[r²SCAN] NiZr2GeSi [C2/m]: imaginary part of the dielectric constant due to interband transitions at 3 eV = 14, imaginary part of the dielectric constant due to interband transitions at 5 eV = 11